DFT-r2SCAN predicts that Na_i in NaGaSi2O6 in Pbca, orthorhombic has a binding energy (BE) of one additional Na atom of -2.51 eV, an insertion voltage for a single Na atom of -2.51 V, a change in total magnetization of the cell upon insertion of one Na atom of 0.00 μB and a Na intercalation onset voltage of -2.51 V.